Calculated properties

Calculations on AuAgIn (11-20) (space group R3m) (d_slab = 6.2 Å) with PBEsol yield an avg. NN distance rNN of 2.725 Å, a film thickness measured between the outermost atomic centers of 5.226 Å and a shortest interatomic distance of 2.673 Å.
With PBE, we obtain for Ru (111) (space group Fm-3m) (d_slab = 15.4 Å) an avg. NN distance rNN of 2.644 Å, a film thickness measured between the outermost atomic centers of 13.04 Å and a shortest interatomic distance of 2.609 Å.
Calculations on CuAl2-type Ta2Ni (101) (space group I4/mcm) (d_slab = 7.7 Å) with PBE yield an avg. NN distance rNN of 2.535 Å, a film thickness measured between the outermost atomic centers of 6.030 Å and a shortest interatomic distance of 2.413 Å.
With PBEsol, we obtain for trigonal Ti2C (11-20) (space group R-3m) (d_slab = 4.6 Å) an avg. NN distance rNN of 2.024 Å, a film thickness measured between the outermost atomic centers of 2.979 Å and a shortest interatomic distance of 2.006 Å.
With PBEsol, we obtain for YNbO4 (100) (space group P21) (d_slab = 5.1 Å) an avg. NN distance rNN of 1.968 Å, a film thickness measured between the outermost atomic centers of 4.340 Å and a shortest interatomic distance of 1.820 Å.
With PBEsol, we obtain for PdNiSi2 (001) (space group P21) (d_slab = 9.3 Å) an avg. NN distance rNN of 2.381 Å, a film thickness measured between the outermost atomic centers of 7.315 Å and a shortest interatomic distance of 2.326 Å.
Calculations on Al5P3As2 (100) (space group Imm2) (d_slab = 4.0 Å) with PBE yield an avg. NN distance rNN of 2.331 Å, a film thickness measured between the outermost atomic centers of 2.770 Å and a shortest interatomic distance of 2.301 Å.
With PBEsol, we obtain for InTe (010) (space group C2/m) (d_slab = 8.9 Å) an avg. NN distance rNN of 2.828 Å, a film thickness measured between the outermost atomic centers of 9.830 Å and a shortest interatomic distance of 2.804 Å.